Computed values

At the rev-vdW-DF2//r2SCAN+rVV10 level, the reaction O-Ru(C5H5)* + H2 → O-RuH* + CpH (co-reactant's ligand exchange; following O-H* + RuCp2 → O-Ru(C5H5)* + CpH; the grafted Ru is bonded to one O and one OH of the surface) on alpha-cristobalite SiO2 (101) surface, single silanol coverage 4.9 /nm² (1.63 nm² surface cell) (remark: r2SCAN+rVV10 missed its lab check on barriers; a spin crossing wasn't calculated) shows an activation barrier relative to the adsorbed state of 1.42 eV, a ΔETS with reactants at infinite separation as reference of 1.06 eV, an Ea,rev (from adsorbed products) of 0.92 eV and an energetic span of the reaction path, desorption included (largest rise from any state to a later one) of 3.36 eV. According to rev-vdW-DF2//r2SCAN+rVV10, the etch step (*Si)SiCl3 + HCl(g) → *SiH + SiCl4(g) (HCl breaking the last Si-Si back bond) on Si(111), with one H on each top Si atom (1.15 nm² cell) (remark: r2SCAN+rVV10 missed its lab check on barriers) has an activation barrier relative to the adsorbed state of 2.03 eV, a saddle-point energy relative to the separated reactants of 1.83 eV, a reverse activation barrier relative to the adsorbed products of 2.42 eV and an effective barrier including desorption, defined as the largest rise from any state to a later state of 2.03 eV. According to r2SCAN+rVV10, the reaction N-H* + AlMe2(OiPr) → N-AlMe(OiPr)* + CH4 (AlMe2(OiPr) = isopropoxodimethylaluminium) on a-Si3N4 with 4.3 NH2/nm² and 4.3 NH/nm² (1.16 nm² supercell) (remark: this method missed its lab check on barriers; its edge-sharing tetrahedra may be unusually reactive; one patch of a glass that a learned potential made; the slab has a lower form) has an activation energy from the adsorbed state of 1.26 eV and a ΔE‡ relative to the separated reactants of -0.72 eV. At the r2SCAN+rVV10 level, the etch step (*Ge)2(*GeH)SiH + HCl(g) → (*Ge)2SiHCl + *GeH2 (HCl breaking the Si-Ge dimer bond) on Si0.5Ge0.5(100)-(2×1) with one H per dimer atom (one Si at the site coordinated before the step to H at 1.49 Å and Ge at 2.38, 2.39 and 2.44 Å, 1.22 nm² simulation cell) (remark: this method missed its lab check on barriers; one random arrangement of the alloy) shows an activation barrier relative to the adsorbed state of 1.32 eV, a saddle-point energy relative to the separated reactants of 1.17 eV, a barrier height for the reverse reaction of 2.03 eV and an Ea,overall (largest rise from any state to a later one) of 1.32 eV.